{"compound": "ZnCuMg₆", "space_group": "#139", "system": "(100)-oriented surface, film 11.0 angstroms in thickness", "method": "HISS", "remark": "doubtful: it includes the strain energy of another functional's geometry", "surface energy [J/m²]": 0.80}
{"compound": "Ti₆C₅", "space_group": "#12", "system": "(110)-oriented surface, film 13.1 angstroms in thickness", "method": "PBEsol", "surface energy [J/m²]": 3.00}
{"compound": "In₃As₂Sb", "space_group": "#36", "system": "(110)-oriented surface, film 8.6 angstroms in thickness", "method": "r2SCAN", "surface energy [J/m²]": 0.44}
{"compound": "LaGaAl3", "space_group": "I4mm", "system": "(100) surface, 8.5 Å film", "method": "BEEF-vdW", "remark": "doubtful: it includes the strain energy of another functional's geometry", "surface energy [J/m²]": 0.98}
{"compound": "V₃B₃C", "space_group": "#63", "system": "(001)-oriented surface, film 7.4 angstroms in thickness", "method": "r²SCAN-L", "remark": "doubtful: it includes the strain energy of another functional's geometry", "surface energy [J/m²]": 3.38}
{"compound": "Tb2BiO2", "space_group": "I4/mmm", "system": "(101) surface, 3.7 Å film", "method": "r2SCAN", "surface energy [J/m²]": 0.78}
{"compound": "Na₂HOBr", "space_group": "#11", "system": "(010)-oriented surface, film 5.6 angstroms in thickness", "method": "r2SCAN", "surface energy [J/m²]": 0.40}
{"compound": "inverse Heusler CoMn₂Ge", "system": "(110)-oriented surface, film 4.0 angstroms in thickness", "method": "vdW-DF-cx", "remark": "doubtful: it includes the strain energy of another functional's geometry", "surface energy [J/m²]": 2.54}
{"compound": "SrAl2TiO6", "space_group": "C2/c", "system": "(100) surface, 7.8 Å film", "method": "AM05", "remark": "doubtful: it includes the strain energy of another functional's geometry", "surface energy [J/m²]": 0.55}
{"compound": "pyrite-type GeN₂", "space_group": "#205", "system": "(110)-oriented surface, film 8.3 angstroms in thickness", "method": "LDA", "remark": "doubtful: it includes the strain energy of another functional's geometry", "surface energy [J/m²]": 2.77}
{"compound": "neptunium trichloride", "space_group": "#176", "system": "(0001)-oriented surface, film 8.4 angstroms in thickness", "method": "PBEsol", "surface energy [J/m²]": 0.26}
{"compound": "ZrYPSe", "space_group": "#160", "system": "(112̄0)-oriented surface, film 3.8 angstroms in thickness", "method": "PBEsol", "surface energy [J/m²]": 1.31}
{"compound": "TaSr₂N₃", "space_group": "#15", "system": "(001)-oriented surface, film 18.7 angstroms in thickness", "method": "HSE06", "surface energy [J/m²]": 0.91}
{"compound": "Zn₃Mo", "space_group": "#221", "system": "(111)-oriented surface, film 11.0 angstroms in thickness", "method": "MS1", "remark": "doubtful: it includes the strain energy of another functional's geometry", "surface energy [J/m²]": 2.04}
{"compound": "AgBa₂SbO₆", "space_group": "#87", "system": "(100)-oriented surface, film 11.2 angstroms in thickness", "method": "r2SCAN", "surface energy [J/m²]": 1.06}
{"compound": "AgIn4", "space_group": "I4/m", "system": "(001) surface, 7.3 Å film", "method": "N12", "remark": "doubtful: the cell's symmetry or starting geometry may have kept it from a lower structure", "surface energy [J/m²]": 0.38}